DFT results

Within harmonic transition-state theory on optB88-vdW//rev-vdW-DF2, scission of surface-bound Ir(CH2CHCH2)(CO)3 into surface-bound Ir(CH2CHCH2)(CO)2 and CO on the Al/Ir termination of IrAl(110) (remark: the same calculation in rev-vdW-DF2 missed its lab check on barriers) is found to have a log10 k_fwd (s⁻¹) at 200 °C of 7.5, a log10 k_fwd (s⁻¹) at 300 °C of 8.4, a log10 k_fwd (s⁻¹) at 400 °C of 9.1, a log10 of the reverse rate constant in s⁻¹ at 300 °C, per site at unit coverages of 0.4 and a log10 of the reaction probability per gas-surface collision at 300 °C of 0.0.
Within harmonic transition-state theory on rev-vdW-DF2, the reaction of adsorbed N2H4 with adsorbed Cl to give adsorbed NH2NH and adsorbed HCl on Rh(111) pre-covered with 6.0 Cl atoms per nm² (surface cell area 1.01 nm²) (remark: this method missed its lab check on clean surfaces' barriers) is found to have a common logarithm of the rate constant of the forward reaction in s⁻¹ per site, at 200 °C and unit coverages of -1.1, a common logarithm of the rate constant of the forward reaction in s⁻¹ per site, at 300 °C and unit coverages of 1.5, a common logarithm of the rate constant of the forward reaction in s⁻¹ per site, at 400 °C and unit coverages of 3.3 and a log10 of the reverse rate constant in s⁻¹ at 300 °C, per site at unit coverages of 7.7.
acac ligand loss from Al(C2H5)(acac)* to give Al(C2H5)* and acac* on RhAl(110) with Al/Rh termination (acac: acetylacetonate) was studied in harmonic transition-state theory on rev-vdW-DF2 (remark: this method missed its lab check on barriers; the surface itself rearranges; DFT didn't follow the whole path), where its log10 k_fwd (s⁻¹) at 200 °C equals 0.9, its log10 k_fwd (s⁻¹) at 300 °C equals 3.1, its log10 k_fwd (s⁻¹) at 400 °C equals 4.6 and its log10 of the reverse rate constant in s⁻¹ at 300 °C, per site at unit coverages equals 9.3.
Al(CH3CH(CH2)CH3)2Br* → Al(CH3CH(CH2)CH3)2* + Br* on the Al-terminated Al3Ti(110) surface was studied in harmonic transition-state theory on optB88-vdW//rev-vdW-DF2 (remark: the same calculation in rev-vdW-DF2 missed its lab check on barriers), where its log10 k_fwd (s⁻¹) at 200 °C equals 11.9, its log10 k_fwd (s⁻¹) at 300 °C equals 12.0, its log10 k_fwd (s⁻¹) at 400 °C equals 12.0, its log10 of the reverse rate constant in s⁻¹ at 300 °C, per site at unit coverages equals 10.0 and its log10 of the reaction probability per gas-surface collision at 300 °C equals 0.0.
Within harmonic transition-state theory on rev-vdW-DF2, the reaction Ru(PhEt)(chd)* → Ru(PhEt)* + chd* on Ru(0001) precovered with 5.0 O per nm² (1.59 nm² cell, PhEt: ethylbenzene, chd: 1,3-cyclohexadiene) (remark: this method missed its lab check on clean surfaces' barriers; DFT didn't follow the whole path; may be too fast, as any rise to the separated fragments isn't counted) is found to have a log10 k_fwd (s⁻¹) at 200 °C of -25.7, a log10 k_fwd (s⁻¹) at 300 °C of -18.7, a log10 k_fwd (s⁻¹) at 400 °C of -13.7 and a log₁₀ of the reaction probability per gas-surface collision at 300 °C, without blocking by the layer of -21.1.
Within harmonic transition-state theory on optB88-vdW//rev-vdW-DF2, loss of one H atom from adsorbed SiH2 to the surface, forming SiH* and H*, on Si-terminated TaSi2(10-12) (remark: the same calculation in rev-vdW-DF2 missed its lab check on barriers) is found to have a log10 k_fwd (s⁻¹) at 200 °C of 12.9, a log10 k_fwd (s⁻¹) at 300 °C of 13.0, a log10 k_fwd (s⁻¹) at 400 °C of 13.0 and a log10 of the reverse rate constant in s⁻¹ at 300 °C, per site at unit coverages of 11.0.
Within harmonic transition-state theory on rev-vdW-DF2, the reaction Ti(NH2)I2* → Ti(NH2)I* + I* on N/Ti-terminated TiN(100) (remark: this method missed its lab check on barriers) is found to have a log10 k_fwd (s⁻¹) at 200 °C of 6.6, a log10 k_fwd (s⁻¹) at 300 °C of 7.6, a log10 k_fwd (s⁻¹) at 400 °C of 8.3 and a log10 of the reverse rate constant in s⁻¹ at 300 °C, per site at unit coverages of 12.4.
Within harmonic transition-state theory on r²SCAN+rVV10//rev-vdW-DF2, scission of surface-bound Al(CH2CHCH2)(CH3) into surface-bound Al(CH2CHCH2) and CH3 on the Al/Co termination of CoAl(110) (remark: the same calculation in rev-vdW-DF2 missed its lab check on barriers; the slab's lower magnetic state isn't used) is found to have a log10 k_fwd (s⁻¹) at 200 °C of 4.2, a log10 k_fwd (s⁻¹) at 300 °C of 5.4, a log10 k_fwd (s⁻¹) at 400 °C of 6.2 and a log10 of the reverse rate constant in s⁻¹ at 300 °C, per site at unit coverages of 5.7.
Within harmonic transition-state theory on optB88-vdW//rev-vdW-DF2, the reaction CH3CHCH2* → CH3CCH2* + H* on Mo(110) (remark: the same calculation in rev-vdW-DF2 missed its lab check on barriers) is found to have a log10 k_fwd (s⁻¹) at 200 °C of 9.5, a log10 k_fwd (s⁻¹) at 300 °C of 10.2, a log10 k_fwd (s⁻¹) at 400 °C of 10.7, a log10 of the reverse rate constant in s⁻¹ at 300 °C, per site at unit coverages of 4.9 and a log10 of the reaction probability per gas-surface collision at 300 °C of 0.0.
Within harmonic transition-state theory on r²SCAN+rVV10//rev-vdW-DF2, the reaction Ir(CF3C(O)CC(CF3)O)(CO)2* → Ir(CO)2* + CF3C(O)CC(CF3)O* on Ir(111) (remark: the same calculation in rev-vdW-DF2 missed its lab check on barriers; the barrier may be far too high, as the path may not begin at the reactant's lowest pose) is found to have a log10 k_fwd (s⁻¹) at 200 °C of 7.7, a log10 k_fwd (s⁻¹) at 300 °C of 8.7, a log10 k_fwd (s⁻¹) at 400 °C of 9.4 and a log10 of the reverse rate constant in s⁻¹ at 300 °C, per site at unit coverages of 9.2.
Within harmonic transition-state theory on r²SCAN+rVV10//rev-vdW-DF2, the reaction AlBrI2* → AlBrI* + I* on Al-terminated γ-TiAl(110) (remark: the same calculation in rev-vdW-DF2 missed its lab check on barriers; the saddle is mainly another motion than the bond's breaking; the slab's lower magnetic state isn't used) is found to have a log10 k_fwd (s⁻¹) at 200 °C of 11.8, a log10 k_fwd (s⁻¹) at 300 °C of 11.9, a log10 k_fwd (s⁻¹) at 400 °C of 12.0, a log10 of the reverse rate constant in s⁻¹ at 300 °C, per site at unit coverages of 11.5 and a log10 of the reaction probability per gas-surface collision at 300 °C of 0.0.
Within harmonic transition-state theory on rev-vdW-DF2, the reaction SiCH3* → CH3* + Si* on Co/Si-terminated CoSi(100) precovered with 7.7 O per nm² (1.17 nm² cell) (remark: this method missed its lab check on clean surfaces' barriers; the surface itself rearranges; the layer rearranges into a lower form than its reference; the layer has a lower arrangement that the search missed; counts from the reactant's rearranged layer) is found to have a log10 k_fwd (s⁻¹) at 200 °C of -2.6, a log10 k_fwd (s⁻¹) at 300 °C of 0.0, a log10 k_fwd (s⁻¹) at 400 °C of 1.8 and a log10 of the reverse rate constant in s⁻¹ at 300 °C, per site at unit coverages of 2.9.